According to r2SCAN, La2ScSnO (space group P4/mmm) has a lightness in the CIE L*a*b* color space of 74, an a* (CIELAB colour) of -2, a CIELAB b* of 3 and a chroma C* of 3.

According to r2SCAN, LaNiAgSi2 (space group P4/nmm) has a lightness in the CIE L*a*b* color space of 74, an a* (CIELAB colour) of 4, a CIELAB b* of 0.00 and a chroma C* of 4.

According to r2SCAN+rVV10, CaLa2Se3 (space group Immm) has a lightness in the CIE L*a*b* color space of 48, an a* (CIELAB colour) of -5, a CIELAB b* of 19 and a chroma C* of 19.

At the r2SCAN level, La4CO3 (space group P2/c) shows a lightness in the CIE L*a*b* color space of 55, an a* (CIELAB colour) of -4, a CIELAB b* of 16 and a chroma C* of 16.

At the r2SCAN level, CoRhIr2 (space group I4/mmm) shows a lightness in the CIE L*a*b* color space of 89, an a* (CIELAB colour) of 0.00, a CIELAB b* of 0.00 and a chroma C* of 1.

At the r2SCAN+rVV10 level, Ca7Bi3N2 (space group Cmmm) shows a lightness in the CIE L*a*b* color space of 60, an a* (CIELAB colour) of -2, a CIELAB b* of -9 and a chroma C* of 9.

According to r2SCAN+rVV10, Y4CBi2 (space group I4/mmm) has a lightness in the CIE L*a*b* color space of 63, an a* (CIELAB colour) of -2, a CIELAB b* of -9 and a chroma C* of 10.

At the r2SCAN level, LaCu2Zn9 (space group I41/amd) shows a lightness in the CIE L*a*b* color space of 86, an a* (CIELAB colour) of -3, a CIELAB b* of 2 and a chroma C* of 3.

At the r2SCAN+rVV10 level, Cs3AuPo (space group P63/m) shows a lightness in the CIE L*a*b* color space of 46, an a* (CIELAB colour) of -5, a CIELAB b* of -7 and a chroma C* of 9.

At the r2SCAN level, Pd2CuAu (space group R-3m) shows a lightness in the CIE L*a*b* color space of 84, an a* (CIELAB colour) of 0.00, a CIELAB b* of 5 and a chroma C* of 5.

At the r2SCAN level, Ti4SnC3 (space group P63/mmc) shows a lightness in the CIE L*a*b* color space of 77, an a* (CIELAB colour) of 1, a CIELAB b* of 6 and a chroma C* of 6.

At the r2SCAN level, V11Ru (space group Immm) shows a lightness in the CIE L*a*b* color space of 80, an a* (CIELAB colour) of -1, a CIELAB b* of 3 and a chroma C* of 4.

At the r2SCAN+rVV10 level, AgNbTe2 (space group Cm) shows a lightness in the CIE L*a*b* color space of 69, an a* (CIELAB colour) of 0.00, a CIELAB b* of -2 and a chroma C* of 2.

According to r2SCAN, PrSi2 (space group I41/amd) has a lightness in the CIE L*a*b* color space of 81, an a* (CIELAB colour) of 1, a CIELAB b* of 3 and a chroma C* of 4.

At the r2SCAN level, YRh2Si (space group P63/mmc) shows a lightness in the CIE L*a*b* color space of 81, an a* (CIELAB colour) of 0.00, a CIELAB b* of 4 and a chroma C* of 4.

According to r2SCAN, YPt3Cu2 (space group P6/mmm) has a lightness in the CIE L*a*b* color space of 82, an a* (CIELAB colour) of 2, a CIELAB b* of -3 and a chroma C* of 4.